Calculated properties

At the DFT (PBEsol) level, tetragonal Ti₂Rh₂Co₂ZnAl (P-4m2, no. 115) (ordered P-4m2 structure with 67% unlike-atom pairs) shows a volume of 12.8 Å³/atom.

At the DFT-LDA level, tetragonal Ta₂WFe (P4/mmm, no. 123) (FM) shows a volume of 14.9 Å³/atom.

At the r2SCAN+rVV10 level, AlGa3Sn4Te4 (Pm) shows a DOS within ~0.4 eV of E_F of 0.091 states/eV per atom.

At the r2SCAN meta-GGA level, tetragonal Cd₂Hg₂ZnSe₅ (I-4m2, no. 119) (uniaxial strain ∥ [001]: -1%) shows a theoretical bandgap energy of 0.30 eV.

According to r2SCAN meta-GGA, tetragonal K₂NaLaF₆ (I4/m, no. 87) (under biaxial strain of -1.5% in the (001) plane) has a theoretical bandgap energy of 7.08 eV.

At the HSE06 hybrid DFT level, B2 NiMn (Pm-3m, no. 221) (uniaxial strain ∥ [001]: +1%) shows a magnetic moment per atom of 2.50 μB/atom.

According to DFT (PBEsol), monoclinic AlCu₅ (P2/m, no. 10) has a lowest zone-centre optic mode frequency (negative when imaginary) of 84.27 1/cm.

According to OFR2, trigonal Ta₂SnS₄Se₂ (P3m1, no. 156) (under biaxial strain of +1.2% in the (0001) plane) has a DOS within ~0.2 eV of E_F of 0.697 states/eV per atom.

According to MACE-MPA-0 (machine-learned potential), MoPt5 (P-62m) (remark: without LO-TO splitting) has a highest optical phonon frequency at Γ of 167 1/cm.

According to r2SCAN meta-GGA, cubic Os₂CoGe (F-43m, no. 216) has a magnetic moment per atom of 0.88 μB/atom.

According to AM05, NbRhAl5 (P4/mmm) has a volume of 16.0 Å³/atom.

At the HSE06 hybrid DFT level, trigonal CMn₂ (P-3m1, no. 164) shows a DOS within ~0.2 eV of E_F of 0.344 states/eV per atom, an electron spin polarization in an energy window around E_F of -39.11 %, a G_VRH of 82.40 GPa, a Young's modulus (Voigt–Reuss–Hill average) of 201.6 GPa, a second-order elastic constant C11 of 309.9 GPa and a second-order elastic constant C12 of 46.37 GPa.

According to r2SCAN meta-GGA, YAlPAs (Cm) (on the lattice of SbAlPAs) has a ⟨d_NN⟩ of 2.542 Å and an average distance from the Y site to its 4 nearest neighbors of 2.922 Å.

At the DFT (PBEsol) level, trigonal Fe₂Pt (P-3m1, no. 164) (under 10 GPa) shows a DOS within ~0.2 eV of E_F of 1.188 states/eV per atom, an electron spin polarization in an energy window around E_F of -74.28 % and a maximum spin magnetic moment on a single atom of 2.794 μB.

According to HSE12s, monoclinic GdVO₄ (P2/c, no. 13) (constrained to the GdTaO₄ lattice) (remark: doubtful) has an electron effective mass of 2.21 m0.

At the r2SCAN meta-GGA level, SrPbHf2O6 (Imm2) (+1.5% biaxial strain in the (100) plane, other dimensions held) shows an E_onset (α = 10 μm⁻¹) of 4.460 eV, a reflectance (589 nm) of 15.15 %, a real refractive index (589 nm) of 2.275, a k (589 nm) of 0.000, a real refractive index (193 nm) of 2.568 and a k (193 nm) of 1.441.